{"compound": "amorphous GaZnO_x (Ga/Zn = 2/1)", "system": "Ga atom (bonded to 4 O; 3.22 Å from the defect) at an O vacancy (charge +2; the missing O was bonded to 2 Ga and 1 Zn; nearest metals Zn at 1.9 Å, Ga at 2.5 Å, Ga at 2.8 Å, Ga at 2.8 Å and Ga at 3.2 Å)", "method": "r2SCAN meta-GGA", "remark": "such values missed their lab check; a learned potential made the glass", "C_Q (e²qQ/h) of ⁷¹Ga [MHz]": 14.8, "electric field gradient asymmetry parameter": 0.64}